DFT results

1. molybdenum bromide (MoBr₆) (#148): r2SCAN+rVV10 volume 28.5 Å³/atom
2. Ta₃Te₄S₂ (#156): r2SCAN+rVV10 mean Bader charge (Ta) 1.46 e, mean Bader charge (Te) -0.60 e, mean Bader charge (S) -1.00 e